Computed values

HSE06-D3//r2SCAN+rVV10 predicts that atomic N adsorbed on fluorinated monoclinic HfO2(-111), with 18.3 F per nm² (0.76/nm² coverage) (remark: not checked against measurements; the surface is metastable, as it has a lower form; a bond of the surface opens) has an adsorption energy (negative if bound) of -0.73 eV and an adsorption energy (against half a free N2 molecule) of 4.18 eV.
rev-vdW-DF2//r2SCAN+rVV10 predicts that atomic Cl adsorbed on bare α-Al2O3(1-102) (0.82/nm² coverage) (remark: not checked against measurements) has an adsorption energy (negative if bound) of -1.58 eV and an adsorption energy (against half a free Cl2 molecule) of -0.16 eV.
ωB97M-V//r2SCAN+rVV10 predicts that benzaldehyde adsorbed on Si(100)-(2×1), with one Cl on each dimer atom (molecular adsorption, coverage 0.85 nm⁻²) (remark: not checked against measurements; at best metastable, as a reacted form is lower in r2SCAN+rVV10) has an adsorption energy (negative if bound) of -0.44 eV.
r2SCAN+rVV10//rev-vdW-DF2 gives adsorbed Al(N(CH3)2)F2 on γ-TiAl(110) with Al termination (remark: the same calculation in rev-vdW-DF2 missed its lab check; the slab's lower magnetic state isn't used) an adsorption energy (negative if bound) of -2.81 eV and a formation energy (against Al(s), CH4(g), NH3(g), HF(g) and H2(g)) of -3.60 eV.
rev-vdW-DF2 predicts that Ta(NMe2)5 adsorbed on Ir(111), with a quarter layer of O in fcc hollows (2×2) (coverage 0.98 per nm², intact) (remark: not checked against measurements; at best metastable, as a reacted form is lower in r2SCAN+rVV10) has an adsorption energy (negative if bound) of -1.77 eV.
r2SCAN+rVV10//rev-vdW-DF2 gives AlHI2 adsorbed on Al-terminated θ-CuAl2(001) (remark: the same calculation in rev-vdW-DF2 missed its lab check) an adsorption energy (negative if bound) of -2.17 eV and a formation energy (against Al(s), HI(g) and H2(g)) of -3.62 eV.
ωB97M-V//r2SCAN+rVV10 predicts that the SiH2I2 + bare siloxane-terminated α-quartz SiO2(0001) system (molecular adsorption, coverage 0.70 nm⁻²) (remark: not checked against measurements) has an adsorption energy (negative if bound) of -0.36 eV.
vdW-DF2 gives N2H4 adsorption on TiN(111) carrying a complete O overlayer in the positions of the next N plane (molecular adsorption, coverage 1.08 nm⁻²) (remark: not checked against measurements; the slab relaxes otherwise than in r2SCAN+rVV10; an idealized termination) an adsorption energy (negative if bound) of -1.28 eV.
r2SCAN+rVV10//rev-vdW-DF2 predicts that HBr on Br/Mo(110) at an Br precoverage of 5.3 atoms/nm² (cell cross-section 1.12 nm^2) (remark: the same calculation in rev-vdW-DF2 missed its lab check on clean surfaces) has an adsorption energy (negative if bound) of -0.38 eV and a change in adsorption energy from the clean surface (positive if weaker) of 0.21 eV.
rev-vdW-DF2 gives SiBr(CH3)3 on W(110) (remark: this method missed its lab check) an adsorption energy (negative if bound) of -0.77 eV and a formation energy (against CH4(g), SiH4(g), HBr(g) and H2(g)) of -1.08 eV.
vdW-DF2 predicts that SiCl2 adsorbed on bare Ru(0001) (coverage 0.99 per nm², intact) (remark: the same calculation in r2SCAN+rVV10 missed its lab check; at best metastable, as a reacted form is lower in r2SCAN+rVV10) has an adsorption energy (negative if bound) of -2.36 eV.
RPA@PBEsol//r2SCAN+rVV10 gives TiCl4 adsorbed on bare rutile-phase SnO2(110) (molecular adsorption, coverage 0.78 nm⁻²) (remark: not checked against measurements; partly dissociated, with a bond stretched by over 18%; depends on the slab's thickness; at best metastable, as a reacted form is lower in r2SCAN+rVV10) an adsorption energy (negative if bound) of -1.82 eV.
RPBE//rev-vdW-DF2 predicts that NH3 on Cl/Rh(111) at an Cl precoverage of 4.0 atoms/nm² (cell cross-section 1.01 nm^2) (remark: the same calculation in rev-vdW-DF2 missed its lab check on clean surfaces) has an adsorption energy (negative if bound) of -0.50 eV and a change in adsorption energy from the clean surface (positive if weaker) of 0.09 eV.
rev-vdW-DF2//r2SCAN+rVV10 predicts that SiCl4 adsorbed on the clean MgO(100) surface (molecular adsorption, coverage 0.71 nm⁻²) (remark: not checked against measurements; a bond of the surface opens) has an adsorption energy (negative if bound) of -1.27 eV.
ωB97M-V//r2SCAN+rVV10 predicts that pyridine adsorbed on hydroxylated anatase TiO2(001), with 4.7 terminal OH per nm² (molecular adsorption, coverage 0.78 nm⁻²) (remark: not checked against measurements; the real surface's reconstruction is left out) has an adsorption energy (negative if bound) of -1.06 eV.
RPBE//rev-vdW-DF2 predicts that CH3F adsorbed on Ni/Si-terminated NiSi(010) (axes b < a < c) (remark: the same calculation in rev-vdW-DF2 missed its lab check) has an adsorption energy (negative if bound) of 0.11 eV and a formation energy (against CH4(g), HF(g) and H2(g)) of 1.32 eV.
RPBE-D3//r2SCAN+rVV10 predicts that GeCl4 adsorbed on β-Si3N4(0001) with 6.0 NH2 and 6.0 NH per nm² (coverage 0.67 per nm², intact) (remark: not checked against measurements; a bond of the surface opens) has an adsorption energy (negative if bound) of -0.44 eV.